DFT results

We ran PBE on a neutral vacancy on the K sublattice in orthorhombic KNbO3 (30-atom cell) (remark: doubtful) and found that its net μ_spin per cell is 0.308 μB and its maximum spin magnetic moment on a single atom is 0.029 μB.